ferroelectric orthorhombic hafnium oxide, (Sc_Hf + Al_Hf) complex, charge -1, spin 1/2, about C1 symmetry, nucleus: Hf with 7 O at 2.06 to 2.33 Å, 3.61 Å from the atom with the most spin by r2SCAN on HSE06 geometries (remark: this charge is never the stable one; the electron may be partly the host's own; the isotropic part lacks core polarization) -> isotropic component of the ¹⁷⁷Hf hyperfine tensor -4.33 MHz, ¹⁷⁷Hf dipolar HFC A_dip (A∥ = A_iso + 2A_dip) 0.29 MHz